rhombohedral RbTlI2 (space group R-3m) by mTASK (remark: doubtful) => directionally averaged hole effective mass (harmonic mean) 1.780 m0
monoclinic SnSiGe2 (space group Pm), neutral Ge on the Sn site (Ge(Sn)) (next to 3 Ge and 1 Sn), 32-atom cell, from the pure elements by PET-MAD-S 1.6 (machine-learned potential) => ΔEf -0.1 eV
Pt2SSe3 (space group Cm), sheet, 1 layer by rVV10 (remark: doubtful) => ionization potential 6.0 eV
rhombohedral KNaSn2Cl6 (space group R3), neutral Sn vacancy defect (Vac(Sn)) (6-fold site), 40-atom cell, from the pure elements by r2SCAN (remark: doubtful: it includes the strain energy of another functional's geometry) => ΔEf 1.9 eV